PBEsol run on α-cristobalite SiO2(101) with 4.9 NH2 per nm², band of the C-H stretch of CH2 bonded to C and N (the lower in wavenumber of 2 such; 5 modes per cell) at the reacting site after the step N-H* + Hf(NEtMe)4 → N-Hf(NEtMe)3* + HNEtMe, 1.6 nm² cell (remark: such values missed their lab check in r2SCAN+rVV10; one of several forms of this termination; the product may have lower forms) finished: mean harmonic wavenumber weighted by IR intensity = 2844 cm-1
PBEsol run on H/Si(110) (H-capped everywhere but the reacting site), band of the Si-Si stretch of SiH3 bonded to Si (mixed with the motion of the slab's own bonds; Si-Si stretch of SiH2 bonded to two Si; one mode per cell) at the reacting site after the step Si2H6(g) → Si2H5* + H* (at two bonded surface atoms (bare Si and bare Si)), cell area 1.3 nm² (remark: the product may have lower forms; less sure, as it couples to atoms that were held) finished: wave number (harmonic) = 372 cm-1
r2SCAN+rVV10 run on amorphous Si3N4 with 4.3 NH2/nm² and 4.3 NH/nm², band of the Si-N stretch of NH bonded to two Si (mixed with the rock of NH2 bonded to Si; bend of NH bonded to two Si; one mode per cell), cell area 1.2 nm² (remark: such values missed their lab check in r2SCAN+rVV10; one small patch, and a learned potential made the glass; less sure, as it couples to atoms that were held) finished: wave number (harmonic) = 899 cm-1
r²SCAN run on monoclinic O2Zr (P21/c), hydrogen–chlorine defect pair (H_i–Cl_O), charge +2, at a 3-fold site of O, C1 symmetry, local vibrational mode: the 2nd highest of 2, a bend or wag of H across its bond to O finished: wave number within the harmonic approximation = 894 cm-1, harmonic vibrational frequency with ¹⁸O substituted for ¹⁶O at an O site 0.97 Å from the defect H atom = 891 cm-1